Ca₅SrTe₆ (#12) by HSE06 → calculated smallest direct gap 3.068 eV
Cs2Ag2SeTe (P4mm) by SCAN0 → calculated smallest direct gap 2.581 eV
Al₂GaInP₄ (#115) by r2SCANh → calculated smallest direct gap 2.454 eV
NaAlTe2 (C2) by PBEsol → calculated smallest direct gap 2.498 eV